{"compound": "cubic HfPo", "space_group": "F4̄3m", "method": "OFR2", "enthalpy of formation [eV atom⁻¹]": 0.65}
{"compound": "rhombohedral TlIr₂Sc₄", "space_group": "R3̄m", "method": "PBEsol", "enthalpy of formation [eV atom⁻¹]": -0.66}